{"formula": "W2Cr3Si", "sg": "No. 166", "xc": "r²SCAN", "ρ × λ (worst axis) [×10⁻¹⁶ Ω m²]": 14.2, "charge-current spin polarization Pj [%]": 0.0}
{"formula": "MgCdS2", "sg": "P4/mmm", "xc": "r²SCAN", "formation energy from the elements [eV atom⁻¹]": -1.18}
{"formula": "ScRuPdAl", "sg": "No. 99", "xc": "r²SCAN", "partial DOS of Sc 3d states at EF per eV and Sc atom": 0.30, "partial DOS of Ru 4d states at EF per eV and Ru atom": 0.18, "partial DOS of Pd 4d states at EF per eV and Pd atom": 0.11, "partial DOS of Al 3p states at EF per eV and Al atom": 0.21}
{"formula": "ThRu3B2", "sg": "No. 191", "xc": "r²SCAN", "NN Ru–B separation [angstrom]": 2.21, "distance between nearest thorium atoms [angstrom]": 3.08}
{"formula": "NaAlGeSe3", "sg": "No. 11", "xc": "r2SCAN+rVV10", "mh* (DOS) [m₀]": 3.1, "effective density of states at the valence band edge at 300 K [per cm³]": 1.3e+20, "E(VB) − E(VB−1) [eV]": 0.43}
{"formula": "Cs3AcO3", "sg": "No. 74", "xc": "r2SCAN+rVV10", "E_above_hull [meV per atom]": 46, "cohesive energy per atom [eV atom⁻¹]": 4.17, "density ρ [g/cm3]": 5.90, "formation energy with SOC [eV atom⁻¹]": -2.071}
{"formula": "Mg2Ag2Ga", "sg": "C2/m", "xc": "r²SCAN", "spectral width of the hyperbolic regime [eV]": 0.00, "interband ε2 averaged over 800–2500 nm": 48}
{"formula": "Zn3V4(PO4)6", "sg": "P-1", "xc": "r2SCAN+U shifted to the HSE06 gap", "long-wavelength refractive index": 1.78, "electronic contribution to the dielectric constant": 3.18, "index of refraction n for 589 nm light": 1.81, "optical anisotropy Δn in the long-wavelength limit": 0.047, "Δn at 589 nm": 0.052, "V-number": 37}